| Compound | Symmetry | Functional | Result |
|---|---|---|---|
| Sr-Cu-Zn-Ga compound Sr2Cu4Zn3Ga | P-4m2 | r²SCAN | interband part of Im ε(ω) at a photon energy of 3 eV 4.5; interband part of Im ε(ω) at a photon energy of 5 eV 3.8 |
| Ag(O2)F | C222_1 | r2SCAN shifted to the HSE06 gap | index of refraction for a-polarized light (589 nm) 2.15; refractive index along the b axis at 589 nm 3.00; refractive index nc at 589 nm 2.29 |
| Ag3Sb3O6(PO4)2 | P2_1/c | r²SCAN | C46 -12.7 GPa |
| Ca-Zr-Ta-Ir compound CaZrTaIr2 | I-4m2 | r²SCAN | ħω_p 3.49 eV; root mean square (RMS) electron velocity on the Fermi surface 4.32 ×10⁵ m/s; product of resistivity and mean free path 18.5 ×10⁻¹⁶ Ω m²; minimum plasma energy ħω_p 3.41 eV; highest plasma frequency ωp in any direction 3.64 eV; ρ0λ along the best axis 15.9 ×10⁻¹⁶ Ω m² |